LuPtSn (P-62m): theory against experiment

Lattice constant a: calculated: PBE 7.467 Å; r2SCAN 7.406 Å | lab: 7.382 Å (Fe2P type)
Lattice constant c: calculated: r2SCAN 3.952 Å; PBE 3.967 Å | lab: 3.902 Å (Fe2P type)